* the gas-phase dissociative ionization e⁻ + BMe3(OMe2) → BMe2(OMe2) + CH3⁺ + 2 e⁻: ωB97M-V//ωB97X-D3(BJ) (remark: not checked against measurements) Eth (thermochemical, 0 K) 14.05 eV
* non-crystalline Al2O3 carrying 7.2 fluorine atoms per nm² of surface, surface Al atom (bonded to 4 O and F, and to O of the adsorbate; 1.8 Å below the adsorbate-free surface's top heavy atom) beside intact adsorbed RuO4, adsorbate coverage of 0.90 per nm²: r2SCAN ΔSCF on r2SCAN+rVV10 geometries (remark: its lab check passed, but had no case like this; one small patch, and a learned potential made the glass; the surface is metastable, as it has a lower form) EB(Al 2p3/2) − EB(substrate Al 2p3/2) 0.67 eV, ΔBE_initial(Al 2p3/2) vs. substrate peak 0.63 eV, final-state component of the Al 2p3/2 CLS (referenced to the substrate line) 0.04 eV
* an O vacancy with added Cl near the interface of amorphous SiO2 on amorphous InGaZnO4, 5.6 Å into the amorphous SiO2 from interface 1: HSE06 (remark: one site in one model; a lower state of another sort isn't counted; not checked against measurements) reaction energy for defect passivation using Cl2 molecules as source or sink of atoms, Fermi level at the middle of the amorphous InGaZnO4 band gap (exothermic negative) -1.25 eV, passivation reaction energy at the midgap Fermi level of amorphous InGaZnO4, HCl consumed and 1/2 H2 formed (negative if exothermic) -0.27 eV
* aqueous-phase H2O2 oxidation of the Si-Si bond in a SiF3-Si(GeH3)3 cluster representing SiGe, with 3 extra water molecules treated explicitly, 1 mol L⁻¹ etchant, oxidation via a multistep mechanism: LC-ωPBE-D3(BJ)/SMD//B3LYP-D4 (remark: this method missed its lab check) G_rel of the reactant complex (RC) at 25 °C, with the infinitely separated reactants set to zero 38.6 kJ/mol, activation free energy ΔG‡ from the isolated reactants to TS1 at 25 °C (H transfer with formation of the Si-O bond) 35.8 kJ/mol, Gibbs free energy of the intermediate (adduct) relative to the separated reactants at 25 °C 34.1 kJ/mol, Gibbs energy of the second transition state relative to the separated reactants (2 Si-O bonds form, Si-Si breaks, O-O breaks and H transfer, 25 °C) 87.7 kJ/mol, Gibbs free energy of the product complex relative to the separated reactants at 25 °C -487.9 kJ/mol
* amorphous In-Ga-Zn oxide (In:Ga:Zn = 1:3:6), Zn atom (bonded to 4 O; 3.02 Å from the defect) at an O vacancy holding two H (charge 0; as two H on metals; the missing O was bonded to 2 Ga and 1 Zn; nearest metals Ga at 1.8 Å, Ga at 1.9 Å, Zn at 2.5 Å, Ga at 2.6 Å and Zn at 3.2 Å): LAK on r2SCAN geometries (remark: such values missed their lab check; a learned potential made the glass) C_Q(⁶⁷Zn) -26.8 MHz
* surface obtained by adding 4.3 Cl atoms per nm² to the bare (110) face of NiAl, recoil ejection of Al from the surface, kick along the outward normal to the Al atom, which has 6 Al-Ni, 4 Al-Al and 1 Al-Cl bonds to the surface and lies 1.92 Å below the highest atom, 0.92 nm² cell at 0 K: r2SCAN mean length of its Al–Ni bonds with the surface prior to the kick 2.50 angstrom, average Al-Al bond length to the surface before the kick 2.88 angstrom, d(Al–Cl) for the bond to the surface before the kick 2.47 angstrom, Bader charge on the kicked Al atom before the kick 1.72 e, mean Bader charge on the bonded Al neighbors before the kick 1.79 e, mean Bader charge on the bonded Cl neighbors before the kick -0.76 e
* centrosymmetric orthorhombic (Pbcn) Hf0.75Zr0.25O2 with Mg dopants on 3.12% of the metal sites and dopant-compensating vacancies on 1.56% of the O sites, relaxed lattice parameters and positions (zero stress), one Hf23Zr8MgO63 SQS, no configurational averaging: r2SCAN (remark: not checked against measurements) minimum pseudocubic lattice parameter 4.930 angstrom, bpc (apc ≤ bpc ≤ cpc) 5.225 angstrom, largest pseudocubic lattice parameter 5.719 angstrom
* Ge–Ge bond breaking in GeH(GeH3)2–GeH3 by hydrolysis under acid (H3O⁺) in aqueous medium, a molecular model of germanium, 1 M etchant, +3 explicit H2O, dissociative route: LC-ωPBE-D3(BJ)/SMD//B3LYP-D4 (remark: this method missed its lab check; the change with temperature is unreliable; ωB97M-V's barriers for Ge and SiGe are far above those from measured etch rates) log10 of the per-bond transition state theory rate in s⁻¹ at 80 °C in 1 M etchant -17.7, log10 of the per-bond transition state theory rate in s⁻¹ at 160 °C in 1 M etchant -13.7